First-principles data

Within r2SCAN+rVV10, WMgN<sub>2</sub> [R-3m, #166] is found to have a volume of 9.8 Å³/atom.
monoclinic K<sub>2</sub>TiSeS<sub>2</sub> [C2/c] was studied in r2SCAN+rVV10, where its volume equals 27.9 Å³/atom.
Hf<sub>3</sub>KN<sub>4</sub> [R-3m, #166] was studied in r2SCAN+rVV10, where its volume equals 13.1 Å³/atom.
Be<sub>2</sub>CdMgTe<sub>4</sub> [I-4, #82] was studied in DFT-r2SCAN, where its volume equals 28.0 Å³/atom.